First-principles data

Compound, Space group, Case, Functional, Remark, Isotropic ⁵⁵Mn HFC a_iso [MHz], ⁵⁵Mn anisotropic hyperfine coupling b (A∥ = a + 2b) [MHz]
wurtzite GaN, P63mc, "Mn on Ga's site next to Sc on Ga's site, charge +2, spin 1, about Cs symmetry, nucleus: Mn with 4 N at 1.78 to 1.81 Å, part of the defect and with the most spin", PBEsol on HSE06 geometries, "transition-metal guests' couplings missed their lab check; the orbital term is left out, and may be large", -83.6, -6.39